First-principles data

formula	symmetry	case	theory	remark	pair binding energy (positive when binding is favorable) [eV]
Mo	#229	interstitial H paired with Cu substituting for Mo, separated by 3.60 Å, 1 host atom adjacent to both, 4 Mo around H, 108-site supercell	PBEsol on rescaled r2SCAN geometries	not checked against measurements	0.054
Al	#225	Ru-F complex (substitutional Ru and off-center substitutional F on two Al sites), supercell of 108 sites, pair distance 3.44 Å, ideal sites 4.88 Å apart, 2 shared host neighbours, F with 3 neighbouring Al	PBEsol on rescaled r2SCAN geometries	the same calculation in r2SCAN missed its lab check on indium's pairs in Cu and Ag; may include binding to the vacancy beside F; may not be converged with the k-mesh	0.094